First-principles data

the (101) PtCuAl4 surface (P4/mmm) (film 6.7 angstroms in thickness) was studied in GGA-PBEsol, where its mean nearest-neighbour distance equals 2.455 Å, its film thickness measured between the outermost atomic centers equals 4.836 Å and its separation of the closest pair of atoms equals 2.438 Å.

Within GGA-PBEsol, the (10-10) HfRe2 surface (P6_3/mmc) (film 13.6 angstroms in thickness) is found to have a mean nearest-neighbour distance of 2.685 Å, a film thickness measured between the outermost atomic centers of 11.87 Å and a separation of the closest pair of atoms of 2.502 Å.

In2AlPAs2 (Imm2) was studied in MACE-MPA-0 (machine-learned potential), where its K_0 equals 67 GPa.

Within GGA-PBEsol, neutral carbon at an interstitial site (C_i) in BaPtSi3 (I4mm) (simulation box of 25 atoms) is found to have a DOS within ~0.4 eV of E_F of 0.331 states/eV per atom.